First-principles data

Q: What does rev-vdW-DF2 give for the reaction Rh(C2H4)2(acac)* → Rh(C2H4)2* + acac* on Rh(111) precovered with 10.2 O per nm² (1.57 nm² cell, acac: acetylacetonate) (remark: this method missed its lab check on clean surfaces' barriers; includes a transfer of charge that depends on the cell, and is probably overstated)?
A: The reaction barrier measured from the adsorbed reactant is 1.71 eV.

Task: estimate the r2SCAN+rVV10//rev-vdW-DF2 result for the surface reaction CH3CH2I(ads) → CH2CH2I(ads) + H(ads) on Cp-covered Ir(111) (1.9 Cp nm⁻²) (1.61 nm² of surface per periodic cell) (remark: the same calculation in rev-vdW-DF2 missed its lab check on clean surfaces' barriers; the layer has a lower arrangement that the search missed; further bonds break past the saddle).
Answer: reaction barrier measured from the adsorbed reactant 0.26 eV and activation barrier for the back reaction starting from separately adsorbed products 0.58 eV

Task: estimate the optB88-vdW//rev-vdW-DF2 result for the reaction HCOOH* → COOH* + H* on Mo(110) precovered with 5.3 I per nm² (1.12 nm² cell) (remark: the same calculation in rev-vdW-DF2 missed its lab check on clean surfaces' barriers; the barrier may be too high, as the path starts above the reactants' lowest state; the layer rearranges into a higher form than its reference, and a lower one may exist).
Answer: reaction barrier measured from the adsorbed reactant 0.41 eV, activation barrier for the back reaction starting from separately adsorbed products 0.92 eV and E_TS(covered) − E_TS(clean), both relative to the gas phase 0.82 eV